Computed values

## pristine W(110), benzoic acid adsorbed, 1.13 nm² supercell
transition-state theory on optB88-vdW//r2SCAN+rVV10 results
remark: not checked against measurements
Arrhenius desorption activation energy of the intact molecule at 250 °C: 3.49 eV
log10 k_des (k_des in s⁻¹) for desorption of the intact molecule at 150 °C: -21.3
log10 k_des (k_des in s⁻¹) for desorption of the intact molecule at 250 °C: -13.3
log10 k_des (k_des in s⁻¹) for desorption of the intact molecule at 350 °C: -8.0
log10 k_des (k_des in s⁻¹) for desorption of the intact molecule at 450 °C: -4.1